First-principles data

ordered SnS₁.₂₅Te₀.₇₅ (space group P3m1) by r2SCAN+D3(BJ) => heat of formation -0.36 eV/atom
FeRh₂In intermetallic (space group R-3m), -1% biaxial strain in the (0001) plane by SevenNet-0 (machine-learned potential) (remark: not the ground state) => atomic volume 15.2 Å³ per atom
GaSiIO6 (space group P312) by evGW0@r2SCAN => computed direct band gap 2.765 eV
lanthanum yttrium thallium telluride LaYTl₂Te₄ (space group P2/m) by BEEF-vdW => heat of formation -1.13 eV/atom
NbTaSnSe6 (space group P3m1) by DFT (LDA) => density of states within about 0.2 eV of the Fermi energy 0.456 states/eV per atom
Cd₃GeN (space group Pm-3m) by PET-MAD-S 1.6 (machine-learned potential) => K_0 83 GPa
francium lead fluoride FrPb₂F₅ (space group I4/mmm) by r2SCAN+SOC => heat of formation -2.52 eV/atom
NaGeCl3 (space group R3c), +2.25% biaxial strain in the (0001) plane, other dimensions held by GAM (remark: without LO-TO splitting) => top zone-centre optical mode 282 cm^-1
HfTiSi (space group P4/nmm) by DFT (LDA) => atomic volume 16.3 Å³ per atom
W2AgRh (space group Pmm2) by HSE12 => atomic volume 15.1 Å³ per atom
InAlO3 (space group R3m), +1.5% uniaxial strain along [11-20], other dimensions held by DFT (r2SCAN) => computed energy band gap 2.76 eV
francium lutetium indium iodide Fr₂LuInI₆ (space group Fm-3m) by r2SCAN+D3(BJ)-ATM => CBM effective mass 0.36 mₑ
vanadium cobalt silicide VCoSi (space group F-43m), +1.6% biaxial strain in the (001) plane by hybrid DFT (HSE06) => computed direct band gap 1.726 eV
SrCd₄Se₂S₃ (space group Immm) by DFT (r2SCAN) (remark: doubtful) => mean clamped-ion dielectric constant 7.716, directionally averaged long-wavelength refractive index 2.778
Pb3Sn3SeS5 (space group Cm), -0.75% biaxial strain in the (100) plane by DFT (r2SCAN) => atomic volume 27.2 Å³ per atom
Sc₂PdCu₂ intermetallic (space group I4/mmm) by HSE03 => atomic volume 16.4 Å³ per atom
MgMnC2O6 (space group R-3), -0.5% biaxial strain in the (10-10) plane by hybrid DFT (HSE06) => computed energy band gap 5.51 eV
chalcopyrite GaAlAs2 (space group I-42d) by DFT (r2SCAN) => energy per atom referenced to the R3m structure 0.48 meV per atom
WNiCuAl intermetallic (space group F-43m) by DFT-PBEsol => elastic stiffness constant C44 93.38 GPa, Hill-averaged Poisson ratio 0.409
yttrium gallium aluminum nitride YGa₄AlN₆ (space group P3m1) by hybrid DFT (HSE06) => computed energy band gap 3.04 eV
RhNi₂Co₃ intermetallic (space group P4/mmm) by vdW-DF-cx => density of states within about 0.2 eV of the Fermi energy 1.384 states/eV per atom, spin polarization ratio near the Fermi energy -56.95 %, maximum site-projected spin moment 1.712 μ_B
Ca3AuAl3Si2 (space group P-62m) by DFT-PBEsol => elastic stiffness constant C44 71.13 GPa, Hill-averaged Poisson ratio 0.183, longitudinal sound speed in the polycrystalline material 6.008 km s⁻¹, polycrystalline transverse sound velocity 3.740 km s⁻¹, θ_D from elastic constants 453.4 K
AlB4N3P2 (space group R3m), -2% biaxial strain in the (0001) plane by GFN1-xTB (tight binding) (remark: doubtful: the gap is so narrow that the bands may be crossed or inverted) => computed energy band gap 0.09 eV
sodium cadmium gallium selenide NaCd₂GaSe₄ (space group I-4) by PET-OMat-S (machine-learned potential) (remark: without LO-TO splitting) => top zone-centre optical mode 223 cm^-1